First-principles data

* polar orthorhombic Hf0.5Zr0.5O2 (space group 29) with cation-site Y at 6.25% and compensating O vacancies on 1.56% of the O sublattice, clamped to the polar phase's (111) plane at +3% biaxial strain, in its own lowest orientation, one quasi-random Hf15Zr15Y2O63 cell: r²SCAN+rVV10 average Bader charge of Y 2.25 e, average Bader charge of Hf 2.73 e, average Bader charge of Zr 2.69 e, average Bader charge of O -1.36 e
* polar orthorhombic Hf0.5Zr0.5O2 (space group 29) with cation-site Y at 12.5% and compensating O vacancies on 3.12% of the O sublattice, stress-free, one quasi-random Hf14Zr14Y4O62 cell: r²SCAN+rVV10 average Bader charge of Y 2.25 e, average Bader charge of Hf 2.72 e, average Bader charge of Zr 2.68 e, average Bader charge of O -1.36 e
* tetragonal (P42/nmc) HfO2 with Y on 6.25% of the cation sites and compensating vacancies on 1.56% of the O sites, clamped to the polar phase's (001) plane at -1% biaxial strain, in its own lowest orientation, one quasi-random Hf30Y2O63 cell: r²SCAN+rVV10 average Bader charge of Y 2.26 e, average Bader charge of Hf 2.73 e, average Bader charge of O -1.37 e